First-principles data

ordered Cs<sub>0.5</sub>Li<sub>0.5</sub>CuBr<sub>2</sub>(010) surface [I222], 12.5 Å film; HISS+SOC; IP 7.08 eV